First-principles data

Formula	Case	Functional	Calculated minimum direct energy gap [eV]	expt.
orthorhombic bismuth(III) sulfide	+1.5% equibiaxial strain in (100), other strain components zero	GW (G0W0 from r2SCAN)	1.964	Bi2S3 (Pnma): smallest direct gap 1.7 eV (electrodeposited film)